[a mean-field microkinetic model on optB88-vdW//rev-vdW-DF2 (worse than guessing on published processes)] W deposition on an W(110) substrate by thermal ALD with sequential exposures to W(CH₃)₆ and then (CH₃)₃CNH₂, doses: 10 Pa for 2 s then 100 Pa for 10 s, with 5 s purges (remark: this model missed its lab check; the model has no sink for the precursor's carbon, so any that stays limits growth; saturation is unsure, as dense layers rebuild the surface; no growth of W, with solid C favoured; that may be false, as this functional puts deposition too far uphill): net W growth per cycle (100 °C) = 0.00 atoms/nm², net W growth per cycle (200 °C) = 0.00 atoms/nm², net W growth per cycle (300 °C) = 0.00 atoms/nm², net W growth per cycle (400 °C) = 0.00 atoms/nm²